DFT results

Compound	Symmetry	Method	Result
PbSn2F6	P-1	r2SCAN+rVV10	net magnetic moment μ 0.00 μB per atom
Mn$_3$K$_2$Br$_8$	R$\bar{3}$m, no. 166	PBEsol+DMFT at 600 K	relative spectral weight of the magnetic ions at the poorer edge of that gap 0.0 %
Fe$_4$Sm$_3$SrO$_{11}$	P1, no. 1	a learned potential, on a structure that the potential relaxed and DFT didn't	volume after relaxation with a machine-learning interatomic potential instead of DFT 12.16 Å3/atom; formation energy from a machine-learning potential on its own relaxed structure without DFT relaxation -2.668 eV/atom; ΔE$_{MLIP}$ vs. competing phases (MLIP-relaxed, not DFT-relaxed) 74 meV atom⁻¹
chromium(III) arsenite (CrAsO$_3$)	Pnma, no. 62	r2SCAN+rVV10	compression modulus 171 GPa